According to optB86b-vdW, AlCu2Mg8Zn in P422, #89 has a density of states within about 0.4 eV of the Fermi level of 0.367 states/eV per atom. At the DFT-PBEsol level, Mg4Au4GaSn3 in P-43m (on the lattice of Mg4Au4Al3Ga) shows a density of states within about 0.4 eV of the Fermi level of 0.314 states/eV per atom.